Computed values

Compound	Space group	System	observed	Functional	Result
Mg3N2	Pn-3m	-	Mg3N2 (anti-bixbyite, Ia-3): band gap = 2.8 eV	HSE	calculated least direct gap 2.40 eV
Cu(IO3)2	P2_1/m	-	-	r²SCAN+rVV10	volume 14 Å³/atom
Mg4VO5	I4/m	-	-	r²SCAN+DMFT at 600 K	magnetic ions' share of the states at the poorer edge of the gap by DMFT, taken as 0 if there is no gap or a wide band sets it 0.00 %
Rb2Sb2Te5	P-1	-	-	r²SCAN+rVV10	calculated band gap 0.5 eV
icosahedral boron arsenide (B6As)	-	-	density = 3.583 g/cm³ (boron carbide type, rhombohedral, 300 K, X-ray)	r²SCAN	density 3.60 g/cm³; energy above competing phases -180 meV/atom; cohesive energy 5.93 eV/atom
(C4H6O4)(CH4ON2)	C2/c	-	-	r²SCAN+rVV10	density 1.60 g/cm³; energy above competing phases 90 meV/atom; cohesive energy 4.58 eV/atom
Co3Ir7	C2/m	-	-	r²SCAN	formation energy 0.0 eV/atom
MnGe	P63/mmc	-	-	r²SCAN	density 6.50 g/cm³; energy above competing phases 30 meV/atom; cohesive energy 3.68 eV/atom; states at Fermi level 0.27 per eV per atom
UO2F2	R-3m	-	formation enthalpy = -391.3 kcal/mol (298 K)	r²SCAN	formation energy -3.5 eV/atom
Ti3Al5 (112)	Pmmm	-	-	r²SCAN	work function 4.4 eV
Al2CS	R-3m	-	-	r²SCAN	density 2.56 g/cm³; energy above competing phases -21 meV/atom; cohesive energy 5.15 eV/atom
Li2SrSnSe4	I-42m	-	-	evGW0	calculated band gap 3.5 eV
orthorhombic Cd2SnO4	-	-	-	HSE	calculated band gap 2.0 eV
ThNiIn	P-62m	-	-	the RPA on the bulk modulus (on r²SCAN's orbitals)	bulk modulus by the RPA 107 GPa
half-Heusler VRuSb	F-43m	-	-	r²SCAN	bulk modulus 176 GPa
Rh8Pd	I4/mmm	-	-	r²SCAN	volume 14 Å³/atom
Cu7Ga	Fm-3m	-	-	r²SCAN	calculated band gap 0.0 eV
Hf2ZrSi2	P4/mbm	-	-	r²SCAN	bulk modulus 145 GPa
cubic antiperovskite Sr3PN	-	-	-	AFQMC on cohesion (with the RPA's size correction)	cohesive energy by AFQMC 3.573 eV per atom; share of the cohesive energy that comes from correlation 48 %
Mo3Si4	I4/mmm	-	-	r²SCAN	bulk modulus 221 GPa
Ba(ClO3)2	Fdd2	(110) surface	-	r²SCAN	surface energy 0.2 J/m2
In2GeS	I-42d	-	-	HSE	magnetic moment 0.0 μB/atom
GaHf3N2	R3m	-	-	r²SCAN	magnetic moment 0.0 μB/atom
Co3Si (30-31)	P6_3/mmc	-	-	r²SCAN	surface energy 2.0 J/m2